DFT results

Q: What does DFT (r2SCAN) give for Ni on Si's site in HfSiO4 (space group I41/amd)?
A: The number of singly occupied orbitals in the -1 charge state is 3, the number of singly occupied orbitals in the -2 charge state is 2, the μ_Ni in the PAW sphere at defect charge state q = -1 is 1.95 Bohr magnetons and the μ_Ni in the PAW sphere at defect charge state q = -2 is 1.61 Bohr magnetons.

Q: What does DFT (r2SCAN) give for the W_La defect in C-type La₂O₃ (Wyckoff position 24d, coordinated by 6 O at an average distance of 2.45 Å) (remark: the spin is unsure)?
A: The number of singly occupied orbitals in the +3 charge state is 0.0, the number of singly occupied orbitals in the +2 charge state is 1, the number of singly occupied orbitals in the +1 charge state is 0.0, the number of singly occupied orbitals in the 0 charge state is 1, the number of singly occupied orbitals in the -1 charge state is 2 and the μ_W in the PAW sphere at defect charge state q = +2 is 0.81 Bohr magnetons.

Q: What does DFT (r2SCAN) give for the Ag_In defect in ordered In₀.₂₅Al₀.₇₅P (space group P-43m) (ordered alloy) (remark: the spin is unsure)?
A: The number of singly occupied orbitals in the -1 charge state is 1 and the number of singly occupied orbitals in the -2 charge state is 0.0.

Task: estimate the DFT (r2SCAN) result for W on Zn's site in MgZnO2 (space group Pmc21) (an ordered alloy) (remark: the spin is unsure).
Answer: number of singly occupied orbitals in the +4 charge state 0.0, number of singly occupied orbitals in the +3 charge state 1, number of singly occupied orbitals in the +2 charge state 2, number of singly occupied orbitals in the +1 charge state 3, number of singly occupied orbitals in the 0 charge state 2 and μ_W in the PAW sphere at defect charge state q = +3 0.82 Bohr magnetons

Task: estimate the DFT (r2SCAN) result for the Cᵢ defect in rhombohedral LaAlO₃ (remark: the spin is unsure; a lower state may be missing).
Answer: number of singly occupied orbitals in the +4 charge state 0.0, number of singly occupied orbitals in the +3 charge state 1, number of singly occupied orbitals in the +2 charge state 0.0, number of singly occupied orbitals in the +1 charge state 1, number of singly occupied orbitals in the 0 charge state 2 and number of singly occupied orbitals in the -1 charge state 1

Q: What does DFT (r2SCAN) give for the Pd_Te defect in paratellurite (TeO₂) (remark: the spin is unsure)?
A: The number of singly occupied orbitals in the -3 charge state is 1 and the number of singly occupied orbitals in the -4 charge state is 0.0.

Q: What does DFT (r2SCAN) give for the Pd_Hf defect in ordered Hf₀.₅Zr₀.₅O₂ (space group P-1) (ordered alloy) (remark: the spin is unsure)?
A: The number of singly occupied orbitals in the 0 charge state is 0.0, the number of singly occupied orbitals in the -1 charge state is 1, the number of singly occupied orbitals in the -2 charge state is 0.0, the number of singly occupied orbitals in the -3 charge state is 1, the number of singly occupied orbitals in the -4 charge state is 0.0 and the μ_Pd in the PAW sphere at defect charge state q = -1 is 0.64 Bohr magnetons.

Task: estimate the DFT (r2SCAN) result for the Re_Ga defect in ordered Ga₀.₂₅Al₀.₇₅P (space group P-43m) (ordered alloy) (remark: the spin is unsure).
Answer: number of singly occupied orbitals in the +2 charge state 2, number of singly occupied orbitals in the +1 charge state 1, number of singly occupied orbitals in the 0 charge state 0.0, number of singly occupied orbitals in the -1 charge state 1, μ_Re in the PAW sphere at defect charge state q = +2 1.37 Bohr magnetons and μ_Re in the PAW sphere at defect charge state q = +1 0.72 Bohr magnetons

Task: estimate the DFT (r2SCAN) result for the Nb_Ga defect in ordered Ga₀.₈₇₅Al₀.₁₂₅As (space group F-43m) (atomically ordered alloy, substitution at the 4a Wyckoff site, 4 neighbouring As atoms, average site–As distance 2.46 Å) (remark: the spin is unsure).
Answer: number of singly occupied orbitals in the +2 charge state 0.0, number of singly occupied orbitals in the +1 charge state 1, number of singly occupied orbitals in the 0 charge state 2, μ_Nb in the PAW sphere at defect charge state q = +1 0.73 Bohr magnetons and μ_Nb in the PAW sphere at defect charge state q = 0 1.31 Bohr magnetons

Q: What does DFT (r2SCAN) give for interstitial F in Aurivillius-phase SrBi2Ta2O9 (space group Cmc21) (remark: the spin is unsure; a lower state may be missing)?
A: The number of singly occupied orbitals in the -1 charge state is 0.0.

Task: estimate the DFT (r2SCAN) result for Ce on Ga's site in Ga3AlP4 (space group P-43m) (an ordered alloy).
Answer: number of singly occupied orbitals in the +1 charge state 0.0, number of singly occupied orbitals in the 0 charge state 1 and μ_Ce in the PAW sphere at defect charge state q = 0 0.93 Bohr magnetons

Task: estimate the DFT (r2SCAN) result for the Pt_B defect in Al₇BN₈ (space group Cm) (ordered alloy) (remark: the spin is unsure).
Answer: number of singly occupied orbitals in the +3 charge state 0.0, number of singly occupied orbitals in the +2 charge state 1, number of singly occupied orbitals in the +1 charge state 2, number of singly occupied orbitals in the -2 charge state 1, number of singly occupied orbitals in the -3 charge state 0.0 and μ_Pt in the PAW sphere at defect charge state q = +2 0.41 Bohr magnetons

Task: estimate the r²SCAN+rVV10 result for interstitial Ni in 1T-HfS2 (space group P-3m1) (remark: a lower state may be missing).
Answer: number of singly occupied orbitals in the +2 charge state 2, number of singly occupied orbitals in the 0 charge state 0.0 and μ_Ni in the PAW sphere at defect charge state q = +2 1.42 Bohr magnetons

Task: estimate the DFT (r2SCAN) result for the Ge_In defect in ordered In₀.₂₅Al₀.₇₅As (space group P-43m) (ordered alloy).
Answer: number of singly occupied orbitals in the +1 charge state 0.0 and number of singly occupied orbitals in the 0 charge state 1

Q: What does r²SCAN+rVV10 give for the Ni_Ga defect in ordered Ga₀.₅Al₀.₅Sb (space group P-4m2) (ordered alloy)?
A: The number of singly occupied orbitals in the 0 charge state is 3, the number of singly occupied orbitals in the -1 charge state is 2, the number of singly occupied orbitals in the -2 charge state is 1, the μ_Ni in the PAW sphere at defect charge state q = 0 is 1.10 Bohr magnetons, the μ_Ni in the PAW sphere at defect charge state q = -1 is 1.00 Bohr magnetons and the μ_Ni in the PAW sphere at defect charge state q = -2 is 0.63 Bohr magnetons.

Task: estimate the DFT (r2SCAN) result for the Ti_Zn defect in ordered Mg₀.₂₅Zn₀.₇₅Se (space group P-43m) (ordered alloy) (remark: the spin is unsure).
Answer: number of singly occupied orbitals in the +2 charge state 0.0, number of singly occupied orbitals in the +1 charge state 1, number of singly occupied orbitals in the 0 charge state 2, μ_Ti in the PAW sphere at defect charge state q = +1 0.92 Bohr magnetons and μ_Ti in the PAW sphere at defect charge state q = 0 1.63 Bohr magnetons

Task: estimate the DFT (r2SCAN) result for the Bi_Pb defect in orthorhombic PbZrO₃ (4h Wyckoff site, 8 O neighbours, mean distance 2.73 Å) (remark: a lower state may be missing).
Answer: number of singly occupied orbitals in the -4 charge state 1

Task: estimate the DFT (r2SCAN) result for Bi on P's site in InAlP2 (space group P-4m2).
Answer: number of singly occupied orbitals in the +1 charge state 1, number of singly occupied orbitals in the 0 charge state 0.0 and μ_Bi in the PAW sphere at defect charge state q = +1 0.32 Bohr magnetons

Task: estimate the DFT (r2SCAN) result for Hf on Mg's site in MgZn7Se8 (space group F-43m) (an ordered alloy) (remark: the spin is unsure).
Answer: number of singly occupied orbitals in the +2 charge state 0.0 and number of singly occupied orbitals in the +1 charge state 1

Q: What does DFT (r2SCAN) give for the Ge_As defect in ordered AlSb₀.₁₂₅As₀.₈₇₅ (space group F-43m) (ordered alloy, 24g site, CN = 4 (Al), mean bond 2.47 Å)?
A: The number of singly occupied orbitals in the 0 charge state is 1, the number of singly occupied orbitals in the -1 charge state is 0.0 and the μ_Ge in the PAW sphere at defect charge state q = 0 is 0.12 Bohr magnetons.

Task: estimate the r²SCAN+rVV10 result for the Cd_Mo defect in 2H-MoSe₂ (remark: the spin is unsure).
Answer: number of singly occupied orbitals in the +1 charge state 1 and μ_Cd in the PAW sphere at defect charge state q = +1 0.02 Bohr magnetons

Task: estimate the DFT (r2SCAN) result for Ce on Al's site in InAl7N8 (space group Cm) (an ordered alloy, on the 2a site with 4 N neighbours at a mean 1.91 Å).
Answer: number of singly occupied orbitals in the +1 charge state 0.0, number of singly occupied orbitals in the 0 charge state 1 and μ_Ce in the PAW sphere at defect charge state q = 0 0.94 Bohr magnetons

Task: estimate the DFT (r2SCAN) result for the Arᵢ defect in cubic Sc₂O₃ (space group Ia-3) (remark: the spin is unsure; a lower state may be missing).
Answer: number of singly occupied orbitals in the 0 charge state 0.0, number of singly occupied orbitals in the -1 charge state 1 and μ_Ar in the PAW sphere at defect charge state q = -1 0.00 Bohr magnetons

Task: estimate the DFT (r2SCAN) result for the Rh_Ti defect in rhombohedral BaTiO₃ (remark: the spin is unsure).
Answer: number of singly occupied orbitals in the +2 charge state 3, number of singly occupied orbitals in the +1 charge state 2, number of singly occupied orbitals in the 0 charge state 1, number of singly occupied orbitals in the -1 charge state 0.0, number of singly occupied orbitals in the -2 charge state 1 and μ_Rh in the PAW sphere at defect charge state q = +2 1.42 Bohr magnetons

Q: What does r²SCAN+rVV10 give for the Moᵢ defect in Bi₃SbTe₆ (space group R-3m) (ordered alloy) (remark: the spin is unsure; a lower state may be missing)?
A: The number of singly occupied orbitals in the +3 charge state is 3 and the μ_Mo in the PAW sphere at defect charge state q = +3 is 2.42 Bohr magnetons.